VNiZn (I4mm)
functional: r2SCAN meta-GGA
ħω_p: 3.69 eV
√⟨v_F²⟩: 3.01 ×10⁵ m/s
ρ0 × λ: 11.7 ×10⁻¹⁶ Ω m²
lowest plasma frequency ωp: 3.65 eV
ωp,max: 3.77 eV
ρ0λ along the best axis: 11.4 ×10⁻¹⁶ Ω m²